{"compound": "Lu4AgHg3", "space_group": "I4/mmm, No. 139", "method": "r2SCAN+rVV10", "net magnetization [μ_B/atom]": 0.00}
{"compound": "VBO4", "space_group": "I-4", "method": "r2SCAN+rVV10", "net magnetization [μ_B/atom]": 0.00}
{"compound": "NaCd3", "space_group": "Fm-3m, No. 225", "method": "r2SCAN+rVV10", "net magnetization [μ_B/atom]": 0.00}
{"compound": "Hf3Fe8Ga", "space_group": "R3m, No. 160", "method": "r2SCAN", "net magnetization [μ_B/atom]": 1.28}
{"compound": "SmInS3", "space_group": "Pmc21, No. 26", "method": "r2SCAN+rVV10", "remark": "4f moments left out", "net magnetization [μ_B/atom]": 0.00}
{"compound": "Ba4Mg", "space_group": "C2/m, No. 12", "method": "r2SCAN+rVV10", "remark": "the magnetic order is undecided", "net magnetization [μ_B/atom]": 0.08}
{"compound": "silicon ditelluride", "space_group": "Ibam, No. 72", "method": "r2SCAN+rVV10", "net magnetization [μ_B/atom]": 0.00}
{"compound": "orpiment (arsenious sulfide)", "space_group": "P21/c, No. 14", "method": "r2SCAN+rVV10", "net magnetization [μ_B/atom]": 0.00}
{"compound": "Ti3NbC4", "space_group": "Pm-3m, No. 221", "method": "r2SCAN", "net magnetization [μ_B/atom]": 0.00}
{"compound": "CsLuZnTe3", "space_group": "Cmcm", "method": "r2SCAN+rVV10", "net magnetization [μ_B/atom]": 0.00}
{"compound": "K2GeTe4", "space_group": "P21/c, No. 14", "method": "r2SCAN", "net magnetization [μ_B/atom]": 0.00}
{"compound": "ScMnGe", "space_group": "P-62m, No. 189", "method": "r2SCAN", "net magnetization [μ_B/atom]": 0.00}